rSCAN predicts that Ag2CdSiSeTe3 in Aem2 (Cm order with 42% unlike pairs) (remark: doubtful: it includes the strain energy of another functional's geometry) has a formation energy of -0.3 eV per atom. MACE-MPA-0 (machine-learned potential) predicts that Ca2CO4 in Pnma has a volume of 13 Å³ per atom. PBEsol gives Mn₂Cd₅Ga in Pbam, no. 55 (in the unit cell of Mn₂Zn₅Ga) a bulk modulus of 304 GPa. r2SCAN+rVV10 predicts that HfSe₃ in Cmcm, no. 63 (remark: doubtful: it includes the strain energy of another functional's geometry) has a formation energy of -1.2 eV per atom. r2SCAN+rVV10 gives 2H-WTe2 in P63/mmc a volume of 26 Å³ per atom. MACE-MPA-0 (machine-learned potential) gives Hf₃Zr₃GaBi₂ in P6̄2m, no. 189 an elastic constant C44 of 73.32 GPa, a Poisson's ratio (Hill average) of 0.281, a longitudinal speed of sound in a polycrystal of 4.043 km/s, a transverse speed of sound in a polycrystal of 2.233 km/s and an elastic Debye temperature of 263.1 K. RPA@r2SCAN predicts that TiTa₂Mo in Fm3̄m, no. 225 has an energy relative to the Immm structure of 17.82 meV/atom. PBEsol gives WRu₆Ti₅ in Cmmm, no. 65 a bulk modulus of 248 GPa. PBEsol+DMFT gives Ni5FeCo4 in P4/mmm a computed band gap of 0.0 eV. HISS gives Co₂Ga₂Se₅ in P3̄m1, no. 164 (pressure: 3 GPa) a largest spin moment on one atom of 1.423 μB. HSE06 predicts that ordered Ta₀.₅Nb₀.₅W in Pmmm, no. 47 has a computed band gap of 0.0 eV. PET-OMat-S (machine-learned potential) gives Ti2Nb2FeAl7 in Imm2 a formation energy of -0.4 eV per atom.